Computed values

Crystal, Space group, Case, Theory, Remark, Result
CdS(010) surface, "Pmmn, no. 59", 19.1 Å slab, LDA, doubtful: it includes the strain energy of another functional's geometry, surface energy per unit area 0.4 J m⁻²
MoCu(101) surface, "P4/mmm, no. 123", 8.7 Å slab, HSE06, -, calculated E_gap 0.0 eV